Simulation summary

Task: estimate the r²SCAN result for hydrogen interstitial near the heterointerface of an amorphous SiO2 film on amorphous InGaZnO4 (within amorphous InGaZnO4, 1.9 Å off interface 2, attached to 1 O in charge state q = +1, to 1 Zn in charge state q = -1) (remark: one site in one model; one charge is only metastable; the glass itself may hold the carrier; the H stays a proton, with its electrons on the stack's own atoms; the same calculation in HSE06 missed its lab check).
Answer: 0/-1 trap level above the valence band edge of amorphous InGaZnO4 1.76 eV